{"formula": "C30H32N2O8", "sg": "P-1", "xc": "HSE06 hybrid DFT", "calculated bandgap energy [eV]": 3.06}
{"formula": "RbPrSe2", "sg": "R-3m", "xc": "HSE06 hybrid DFT", "remark": "4f levels left out", "calculated bandgap energy [eV]": 2.65}